harmonic transition-state theory on RPBE//rev-vdW-DF2 run on hydrogen loss from adsorbed SiHI2 (SiHI2* → SiI2* + H*) on the Ni/Si-terminated NiSi(010) slab with bulk axes b < a < c (remark: the barrier may be far too high, as the path may not begin at the reactant's lowest pose) finished: log10 of the reverse rate constant in s⁻¹ at 300 °C, per site at unit coverages = 4.0
harmonic transition-state theory on rev-vdW-DF2 run on decomposition of surface-bound SiH2F to surface-bound SiHF and hydrogen adatom on Rh(211) (remark: this method missed its lab check on barriers) finished: log10 of the reverse rate constant in s⁻¹ at 300 °C, per site at unit coverages = 6.4
harmonic transition-state theory on RPBE//rev-vdW-DF2 run on cleavage of bromine from surface-bound SiBr3Cl, with SiBr2Cl and Br both staying adsorbed, on NbSi2(10-12) terminated by silicon finished: log10 of the reverse rate constant in s⁻¹ at 300 °C, per site at unit coverages = -0.6, log10 of the reaction probability per incident gas molecule at 300 °C = -11.9
harmonic transition-state theory on optB88-vdW//rev-vdW-DF2 run on SiBr2I2(ads) → SiBrI2(ads) + Br(ads) on TiSi(210) (Si termination, b < c < a setting) (remark: the same calculation in rev-vdW-DF2 missed its lab check on barriers; an earlier saddle may be higher; it probably has a faster way to split; the saddle is mainly another motion than the bond's breaking) finished: log10 of the reverse rate constant in s⁻¹ at 300 °C, per site at unit coverages = 3.2, log10 of the reaction probability per incident gas molecule at 300 °C = 0.0
harmonic transition-state theory on RPBE//rev-vdW-DF2 run on elementary step SiHCl3* + * → SiCl3* + H* on tetragonal MoSi2(112) with Si termination finished: log10 of the reverse rate constant in s⁻¹ at 300 °C, per site at unit coverages = -3.4, log10 of the reaction probability per incident gas molecule at 300 °C = -11.7
harmonic transition-state theory on rev-vdW-DF2 run on elementary step CHC* → C2* + H* on O-covered Mo(110) with 14.3 preadsorbed O atoms per nm², 1.12 nm² cell (remark: this method missed its lab check on clean surfaces' barriers; the surface itself rearranges; the layer rearranges into a higher form than its reference, and a lower one may exist; an adsorbed atom has sunk below the surface; the search may have missed a lower arrangement of the layer; no saddle, and the path may rise further) finished: log10 of the reverse rate constant in s⁻¹ at 300 °C, per site at unit coverages = -3.1
harmonic transition-state theory on RPBE//rev-vdW-DF2 run on surface reaction cyclo[CH(SiI3)CHCHCHCH](ads) → Cp(ads) + SiI3(ads) on Si-terminated PtSi(011) in the b < a < c setting (remark: a pose with a barely broken bond is lower) finished: log10 of the reverse rate constant in s⁻¹ at 300 °C, per site at unit coverages = 1.1
harmonic transition-state theory on rev-vdW-DF2 run on decomposition of surface-bound RuH(PF2)2(PF3)2 to surface-bound Ru(PF2)2(PF3)2 and hydrogen adatom on Ru(0001) (remark: this method missed its lab check on barriers) finished: log10 of the reverse rate constant in s⁻¹ at 300 °C, per site at unit coverages = 10.9
harmonic transition-state theory on optB88-vdW//rev-vdW-DF2 run on reaction P2* → 2 P* on Al-terminated θ-CuAl2(001) (remark: the same calculation in rev-vdW-DF2 missed its lab check on barriers) finished: log10 of the reverse rate constant in s⁻¹ at 300 °C, per site at unit coverages = -0.3
harmonic transition-state theory on RPBE//rev-vdW-DF2 run on cyclo[CH2CH2CH2CH2CH2]_ads → cyclo[CH2CH2CH2CH2CH]_ads + H_ads at the Hf/N-terminated HfN(100) surface (remark: the program warned about an electronic state) finished: log10 of the reverse rate constant in s⁻¹ at 300 °C, per site at unit coverages = -0.7, log10 of the reaction probability per incident gas molecule at 300 °C = -17.2
harmonic transition-state theory on optB88-vdW//rev-vdW-DF2 run on breakdown of WO(C2H4)Cl3 already adsorbed on tungsten (110) into WOCl3* and C2H4* (remark: the same calculation in rev-vdW-DF2 missed its lab check on barriers; the barrier may be far too high, as the path may not begin at the reactant's lowest pose; only an estimate, as no saddle converged) finished: log10 of the reverse rate constant in s⁻¹ at 300 °C, per site at unit coverages = -2.5
harmonic transition-state theory on RPBE//rev-vdW-DF2 run on reaction Al(acac)(CH3)* → Al(acac)* + CH3* on Al/Co-terminated CoAl(110), acac: acetylacetonate finished: log10 of the reverse rate constant in s⁻¹ at 300 °C, per site at unit coverages = 5.1